Computed values

compound & space group & case & method & EA [eV] \\
\hline
Ba(NO$_{3}$)Cl & Pnma, No. 62 & (001) facet, outermost layer Cl, subsurface Ba, from the bulk band edges & HSE06 hybrid DFT & 2.95 \\
Y2SiO5 & P21/c & (10-1) surface, ending in O over 2 O, from the bulk band edges & r2SCAN meta-GGA & 1.40 \\
Nb$_{2}$O$_{2}$F$_{3}$ & C2/c, No. 15 & (001) facet, outermost layer F, subsurface O, from the bulk band edges & r2SCAN meta-GGA & 3.91 \\
Rb$_{2}$Cu$_{2}$TiS$_{4}$ & P4$_{2}$/mcm, No. 132 & (100) facet, outermost layer half a layer of Cu, subsurface Rb, from the bulk band edges & HSE06 hybrid DFT & 1.58 \\